DFT results

Compound & Symmetry & System & Theory & Result \\
\hline
LiHS & Ama2 & - & DFT-PBEsol & softest optical mode frequency at q = 0 (negative if unstable) 124.8 1/cm; ε_∞ (isotropic average) 3.283; long-wavelength index of refraction (isotropic average) 1.812 \\
trigonal ZrVSe2Te2 & P3m1 & - & rVV10 & softest optical mode frequency at q = 0 (negative if unstable) 25.61 1/cm \\
orthorhombic Ta2V3 & Fmmm & at 4 GPa & hybrid DFT (HSE06) & softest optical mode frequency at q = 0 (negative if unstable) 50.60 1/cm \\
monoclinic Mg2Cd2Se3Te & Pm & - & PET-OMat-S (machine-learned potential) & softest optical mode frequency at q = 0 (negative if unstable) 31.06 1/cm \\
tetragonal Nb2Pt & I4/mcm & +0.8% equibiaxial strain in (001) & DFT (r2SCAN) & softest optical mode frequency at q = 0 (negative if unstable) 87.32 1/cm \\
trigonal MgCd3S3Se & P3m1 & at 2 GPa & DFT-PBEsol & softest optical mode frequency at q = 0 (negative if unstable) 29.73 1/cm \\
orthorhombic CaHfO3 & Imma & - & DFT-PBEsol & softest optical mode frequency at q = 0 (negative if unstable) 52.76 1/cm \\
cubic SrLaPdIn & F-43m & - & PET-MAD-S 1.6 (machine-learned potential) & softest optical mode frequency at q = 0 (negative if unstable) 16.94 1/cm \\